Computed values

[r²SCAN+rVV10] a shorted capacitor of polar (Pca21) Hf0.5Zr0.5O2 (111) between Ru(0001) electrodes, 6 cation planes thick, ordered alloy, hcp Ru strained to fit the film, abrupt single-domain model, polarization counted from cubic fluorite, with W in place of the metal of the electrode's first plane at its top interface, polarized toward the top interface, at the interface that the polarization points away from (remark: not checked against measurements; the film became distorted at an interface): areal density of contacts from the film's O to the electrode's Ru = 11.0 per nm², shortest length of contacts from the film's O to the electrode's Ru = 1.99 Å, mean length of contacts from the film's O to the electrode's Ru = 2.18 Å, areal density of contacts from the film's Zr to the electrode's Ru = 17.7 per nm², shortest length of contacts from the film's Zr to the electrode's Ru = 2.91 Å, mean length of contacts from the film's Zr to the electrode's Ru = 3.41 Å
[r²SCAN molecular dynamics] amorphous SiO2 with 1.4 free OH per nm², one impact of a neutral 25 eV Ne atom, incident along the normal, aimed at a point 0.1 Å from the highest Si atom, on a line that passes 1.28 Å from O at the top and 1.96 Å from H 0.1 Å above the top, slab at 0 K, depths below the host's highest atom, negative above it (remark: the total energy wasn't well conserved; one trajectory, not a mean; a learned potential made the glass): kinetic energy of the projectile (at 30.1 fs) = 6.39 eV, kinetic energy of the projectile (at 37.6 fs) = 7.57 eV, kinetic energy of the projectile (at 45.1 fs) = 7.80 eV
[B3LYP-D4/C-PCM] first transition state for acid hydrolysis with H3O⁺ of the Si-O bond between Si(OH)3 and OSi(OH)2F in a SiO2 cluster model, in water, 3 further explicit waters, etchant at 1 mol/L, associative path; at this point: Si-O forms and H transfer: Si-O distance (bond to the leaving group) = 1.622 Å, magnitude of the imaginary frequency = 155 cm-1, Si-O distance (forming bond) = 2.349 Å, angle between the forming bond and the bond to the leaving group = 85 degrees
[r²SCAN] a-InGaZnO (In:Ga:Zn = 3:2:1), O atom (bonded to 1 In, 1 Ga and 2 Zn; 2.83 Å from the defect) at interstitial H (charge -1; as H on metal; nearest metals Zn at 1.7 Å, Zn at 1.8 Å, Ga at 3.1 Å, Zn at 3.1 Å and Ga at 3.2 Å) (remark: not checked against measurements; a learned potential made the glass; usually not the lowest form at this charge; without the cell's charged background, about 0.2 eV higher per unit of positive charge; with the core hole its sign may differ): initial-state O 1s binding-energy shift (relative to its element's mean in the defect-free film) = 0.32 eV, initial-state O 1s binding-energy shift (relative to the same atom without the defect) = -0.23 eV